1. Mg2Pd5PtB (space group I4mm): HSE06 (remark: doubtful: it includes the strain energy of another functional's geometry) mixing energy relative to Mg<sub>2</sub>Pt<sub>6</sub>B and Mg<sub>2</sub>Pd<sub>6</sub>B in the Fm-3m structure -8.914 meV per atom